Computed values

With PET-OMat-S (machine-learned potential), we obtain for TaCo4Cu [F-43m] (+3% biaxial strain in the (001) plane) a mean atomic volume of 12.4 Å³ per atom.
With HSE06, we obtain for tetragonal Ba₄ZnO₅ [I4, no. 79] a mean atomic volume of 19.2 Å³ per atom.
Calculations on trigonal Mg₂CdZnO₄ [P3m1, no. 156] (under biaxial strain of +2.4% in the (0001) plane, other dimensions fixed) with rSCAN yield an electron band mass of 0.28 m_e.
Calculations on trigonal Hf₂SnS₄Te₂ [P3m1, no. 156] with rev-vdW-DF2 yield a formation energy of -1.05 eV atom⁻¹.
With r2SCAN, we obtain for orthorhombic La₄SiSbTe₂ [Imma, no. 74] an electronic DOS in a window of about ±0.4 eV centered on the Fermi energy of 0.366 states/eV per atom.
Calculations on ZrSnS2Se2 [Cm] (-1.5% biaxial strain in the (010) plane) with PBEsol yield an E(ε) − E(0) of 2.816 meV atom⁻¹ and a mean biaxial stress (tension positive) of -1.081 GPa.
With r2SCAN, we obtain for monoclinic Sn₄Zn₂S₃Se₃ [C2/m, no. 12] (at p = 6 GPa) a calculated electronic band gap of 0.00 eV.
Calculations on monoclinic SnMoSSe₃ [Pm, no. 6] with HSE12s yield a calculated electronic band gap of 0.00 eV.
Calculations on hexagonal Zr₄ZnC₂Bi [P6̄m2, no. 187] (-2% (101̄0) biaxial strain) with MACE-MPA-0 (machine-learned potential) yield a mean atomic volume of 17.5 Å³ per atom.
With PET-OMAD-S (machine-learned potential), we obtain for tetragonal Bi₂O₂Te (bismuth oxytelluride) [I4/mmm, no. 139] (-0.5% uniaxial strain parallel to [110]) a mean atomic volume of 19.8 Å³ per atom.
With r2SCAN, we obtain for triclinic NaMnPO₅ [P1̄, no. 2] a formation energy of -2.30 eV atom⁻¹.
With rev-vdW-DF2, we obtain for monoclinic Hf₂Sn₂S₅Se₃ [Pm, no. 6] (at the lattice parameters of Hf₂Ti₂S₅Se₃) an electronic DOS in a window of about ±0.4 eV centered on the Fermi energy of 0.207 states/eV per atom.